CdHgZn2S4 [Cm] (-1% biaxial strain in the (100) plane) was studied in DFT-PBEsol, where its atomic volume equals 21.8 A^3/atom.
orthorhombic RbYCdN2 [P222] ((100)-plane biaxial strain: +2.4%, cell clamped out of plane) was studied in DFT-PBEsol (remark: doubtful: the gap is so narrow that the bands may be inverted), where its me* equals 0.26 m_0.
Within GFN1-xTB (tight binding), trigonal ordered Si2.5Ge0.5C2 [P3m1] (under 12 GPa pressure) (remark: doubtful: it relaxed to a cell whose proportions differ from the given one's by over 8%) is found to have an atomic volume of 12.3 A^3/atom.
Within PET-MAD-S 1.6 (machine-learned potential), orthorhombic Sn3Se2Te [Immm] is found to have a lowest zone-center optical phonon frequency (negative if imaginary) of -67.21 cm-1.
Within DFT-PBE, rhombohedral Pb2SnHfO6 [R3m] (uniaxially strained by -1.5% along [11-20]) is found to have an atomic volume of 14.4 A^3/atom.
Within PET-OMat-S (machine-learned potential), rhombohedral TaVCN [R3m] is found to have an atomic volume of 10.1 A^3/atom.
HfZrAlN3 [P3m1] was studied in PET-OMat-S (machine-learned potential), where its atomic volume equals 10.9 A^3/atom.
cubic Li3BaGaTe4 [P-43m] was studied in DFT-PBEsol, where its me* equals 0.37 m_0.
monoclinic Sc3In2Al3N8 [Cm] (under biaxial strain of +2.25% in the (010) plane) was studied in SCAN, where its me* equals 1.34 m_0.
Cs2KInI6 [Fm-3m] (+1.2% biaxial strain in the (001) plane) was studied in DFT-PBE (remark: doubtful), where its harmonic average of the effective mass of holes over crystal directions equals 1.247 m_0.
rhombohedral CuInC2O6 [R-3] (under 4.5 GPa pressure) was studied in DFT-r2SCAN, where its atomic volume equals 10.0 A^3/atom.
orthorhombic Bi2PbZrO6 [Pmm2] was studied in SCAN, where its me* equals 0.58 m_0.
Within optB88-vdW, hexagonal Pt6GeSi2 [P-6] (under 9 GPa pressure) is found to have an average DOS within approximately ±0.2 eV of the Fermi level of 0.217 states/eV per atom.
monoclinic Ag5CuSn2 [Pm] (uniaxially strained by -1% along [001]) was studied in RPBE, where its average DOS within approximately ±0.2 eV of the Fermi level equals 0.253 states/eV per atom.
Within DFT-PBE, CdMnTe2 [Cmmm] (+2% biaxial strain in the (100) plane, other dimensions held) is found to have a net spin moment of 0.00 μB per atom.
rhombohedral Li2TaNbO6 [R3] (under biaxial strain of -2.25% in the (11-20) plane) was studied in LAK, where its me* equals 1.10 m_0.
cubic MoIrSi [F-43m] (in the MoCoSi lattice) was studied in DFT (LDA) (remark: doubtful), where its mean Fermi speed equals 4.647 10⁵ m/s.
Within SCAN, wurtzite-derived orthorhombic ZnSnN2 [Pna2_1] is found to have a me* of 0.05 m_0.
tetragonal Sn3Zn3As4 [P-42m] (under 1 GPa pressure) was studied in DFT-PBE, where its cell parameter a equals 6.410 Å, its unit cell dimension c equals 6.336 Å, its density ρ equals 5.434 g/cm^3, its mean NN distance equals 2.693 Å, its shortest Zn–neighbor distance in the first coordination shell equals 2.573 Å and its longest Zn–neighbour distance in the first coordination sphere equals 2.620 Å.
InAlCO [P3m1] was studied in DFT-PBEsol (remark: doubtful: the average over energy may be far from the value at the Fermi level itself, and can even change the other way), where its average DOS within approximately ±0.2 eV of the Fermi level equals 0.142 states/eV per atom.
orthorhombic Ba2ZnBi2 [Ibam] (under biaxial strain of +3% in the (010) plane) was studied in HSE06@PBE (remark: doubtful: the step to a band edge, which was taken from another method's bands, may not hold here), where its computed energy band gap equals 0.44 eV.
monoclinic MnFeCoNi [P2/m] ((001)-plane biaxial strain: -2.25%, cell clamped out of plane) was studied in DFT (LDA), where its average DOS within approximately ±0.2 eV of the Fermi level equals 1.460 states/eV per atom, its mean Fermi speed equals 2.279 10⁵ m/s, its DOS spin polarization near EF equals 10.72 % and its largest local spin magnetic moment μ_spin equals 2.118 μ_B.
Within DFT-PBEsol, GdAuAl3 [I4mm] is found to have a density ρ of 7.458 g/cm^3, a mean NN distance of 2.614 Å, a cell parameter a of 4.203 Å, a unit cell dimension c of 10.97 Å and an avg. NN distance at the Au site (5 neighbors) of 2.514 Å.
Within DFT-PBE, rhombohedral Al4HfZrC5 [R3m] (under biaxial strain of -1% in the (0001) plane) is found to have a computed energy band gap of 0.00 eV.